Calculated properties

## amorphous InGaZnO4 (cooled at 270 K/ps), Ga atom (neighbours O at 1.82, 1.86 and 1.91 Å; H at 1.57 Å; nearest metal Ga at 3.12 Å; 1.57 Å from the defect) at an O vacancy holding one H (charge +1; as H on metal; the missing O was bonded to 1 In, 1 Ga and 2 Zn; nearest metals Ga at 1.9 Å, Zn at 2.4 Å, Zn at 2.5 Å, In at 2.8 Å and Ga at 3.3 Å)
LAK on r2SCAN geometries results
remark: such values missed their lab check; a learned potential made the glass
quadrupole coupling C_Q of ⁷¹Ga: 22.6 MHz
field-gradient asymmetry η: 0.79